* Pb2HgF6 (Immm), (100) surface, 8.2 Å film: HISS+SOC theoretical smallest direct gap 5.040 eV
* (110)-oriented tetragonal Cs5HF4 surface (I4/m), d_slab = 6.7 Å: r2SCAN+D3(BJ)-ATM+SOC (remark: doubtful) theoretical smallest direct gap 3.545 eV
* (001)-oriented monoclinic BaTiO3 surface (C2/m), d_slab = 6.0 Å: HSE06 theoretical smallest direct gap 5.029 eV [experiment: bulk BaTiO3 (tetragonal, P4mm): smallest direct gap 3.13 eV (single crystal, 298 K, from k^2 extrapolation, optical absorption edge)]
* (10-10)-oriented hexagonal AgF surface (P63/mmc), d_slab = 10.6 Å: HSE06 (remark: doubtful) theoretical smallest direct gap 1.428 eV [experiment: bulk AgF (Fm-3m): smallest direct gap 4.63 eV (single crystal, direct transition at zone centre)]
* rhombohedral InAl4P4As (R3m): HSE06 theoretical smallest direct gap 2.804 eV
* K2HgCl4 (C2/m), (010) surface, 8.3 Å film: HSE06 theoretical smallest direct gap 4.409 eV
* rhombohedral HfSeHBr (R3m), 2D form, thickness of 3 layers: HSE06+D3(BJ) theoretical smallest direct gap 0.448 eV, hole mass (harmonic mean over directions) 0.505 m_e
* (11-20)-oriented rhombohedral AgTlO2 surface (R-3m), d_slab = 5.1 Å: r2SCAN+D4 theoretical smallest direct gap 0.593 eV